Computed values

YIn2Ga9N12 in P1 / DFT-PBE / density: 5.957 g/cm³ / mean distance to the nearest neighbour: 1.986 Å / lattice constant a: 6.323 Å / lattice constant b: 6.677 Å / lattice constant c: 8.539 Å / mean distance from In to its 4 nearest neighbours: 2.145 Å
anatase-type ZrO2 (001), film thickness 10.8 Å / rigid-ion Morse (force field) / surface energy: 1.69 J/m2 [experimental value: ZrO2 (amorphous): mean surface energy 0.7 J/m² (surface enthalpy, derived from calorimetric data)]
B2 NiAl in Pm-3m, No. 221 / DFT-PBE (remark: doubtful: it includes the strain energy of another functional's geometry) / formation energy: -0.64 eV/atom [experimental value: formation enthalpy -118.4 kJ/mol, or -0.6136 eV/atom (cubic, 298 K)]
Cd1 Hg1 Se3 Zn1 (11-20) in P3m1, No. 156, film thickness 8.4 Å / PET-MAD-S 1.6 (machine-learned potential) / surface energy: 0.28 J/m2
CaF2-type NiSi2, arsenic replacing silicon, 1-in-16 replacement / DFT-r2SCAN / lattice constant a: 5.421 Å / mean distance from the doped site to its 4 nearest neighbours: 2.404 Å / change in volume per atom: 1.891 %
Mn1 Ni1 Te2 in R-3m, No. 166 / DFT-PBEsol / magnetic moment: 0.82 μB/atom
La1 O4 Ta1 (001) in C2/m, No. 12, film thickness 14.2 Å / DFT-PBE / electron affinity: 2.47 eV
Ga1 In1 S2 in R3m, No. 160, isolated sheet, layer count 4 / HSE06@PBE (remark: doubtful) / electron affinity: 4.01 eV
In in Im-3m, (111) surface, 5.5 Å film / WC (remark: doubtful) / density of states within about 0.2 eV of the Fermi level: 0.554 states/eV per atom
PdAuSn2 in P-3m1, (11-20) surface, 4.2 Å film / DFT (LDA) / work function: 4.63 eV
ZnIn2S4, neutral Zn vacancy in a sheet, 28-atom cell / PW91 (remark: doubtful) / work function: 6.86 eV
HPbOBr in Pnma, (100) surface, 7.3 Å film / DFT-r2SCAN / electron affinity: 3.43 eV
O4 Sc1 Ta1 (010) in P-1, No. 2, film thickness 10.2 Å / DFT-r2SCAN / surface energy: 2.09 J/m2
C4 Ge1 Si3 in P-43m, No. 215, lithium replacing germanium, 1-in-4 replacement / DFT-PBE / lattice constant a: 4.441 Å / mean distance from the doped site to its 4 nearest neighbours: 2.103 Å / change in volume per atom: 0.426 %
Ir1 Pt3 Si4 in Cm, No. 8 / PET-OMat-S (machine-learned potential) / bulk modulus: 189 GPa
S1 Se1 Sn1 in P63mc, No. 186, isolated sheet, layer count 4 / DFT (LDA) (remark: doubtful) / electron affinity: 6.02 eV
Ge1 Si1 in Cm, No. 8, lead replacing germanium (site 2 of 7), 1-in-21 replacement / PET-OMAD-S (machine-learned potential) / substitution energy: 1.15 eV
C1 Si3 Sn2 (010) in Imm2, No. 44, film thickness 5.9 Å / vdW-DF-cx (remark: doubtful: it includes the strain energy of another functional's geometry) / surface energy: 1.07 J/m2
As2 Nb1 (110) in I4/mmm, No. 139, film thickness 9.6 Å / DFT-PBEsol / density of states within about 0.2 eV of the Fermi level: 0.402 states/eV per atom
Hf1 Se6 Zr2 in P-3m1, No. 164, bismuth replacing zirconium, 1-in-8 replacement / PBE+D3(BJ) / lattice constant a: 3.770 Å / lattice constant c: 17.98 Å / mean distance from the doped site to its 6 nearest neighbours: 2.834 Å / change in volume per atom: 1.040 %
Fe2 O6 Te1 in P42/mnm, No. 136 / DFT-PBEsol / magnetic moment: 0.29 μB/atom
Pb4 Se5 Sn1 in I4/mmm, No. 139 / DFT-r2SCAN / calculated widest gap near the Fermi level: 0.270 eV / calculated gap between filled and empty levels: 0.270 eV
L12 MgAg3 (111) in Pm-3m, No. 221, film thickness 7.1 Å / EAM (force field) / surface energy: 0.76 J/m2
Bi1 Br3 in C2/m, No. 12, isolated sheet, 1-layer slab / HSE06@PBE / ionization potential: 7.71 eV
Ta3CN2 in Ama2, (010) surface, 13.5 Å film / DFT-PBEsol / surface energy: 3.82 J/m2
Ge1 Hf2 O6 Sn1, zirconium replacing hafnium in a sheet, 1-in-6 replacement / DFT-PBEsol / calculated widest gap near the Fermi level: 3.003 eV / calculated gap between filled and empty levels: 3.003 eV
Au1 P1 S4 (100) in I-4, No. 82, film thickness 16.4 Å / HSEsol / calculated smallest direct gap: 0.857 eV
MgZn3Cl8 in P1 / DFT-PBEsol / volume: 26.1 Å³/atom
Hf3 O8 Zr1 in Pmm2, No. 25, bismuth replacing hafnium (site 1 of 2), 1-in-6 replacement / revPBE / calculated widest gap near the Fermi level: 3.232 eV / calculated gap between filled and empty levels: 0.064 eV
Ge1 Sc2 Te4 in I-4m2, No. 119, gallium replacing germanium, 1-in-5 replacement / PET-OMat-S (machine-learned potential) / substitution energy: -0.35 eV
Ge1 Si1 Th2 in Pmc21, No. 26 / DFT-r2SCAN / density of states within about 0.4 eV of the Fermi level: 0.560 states/eV per atom
Ag3 Al4 in I4/mmm, No. 139 / SevenNet-l3i5 (machine-learned potential) / formation energy: -0.03 eV/atom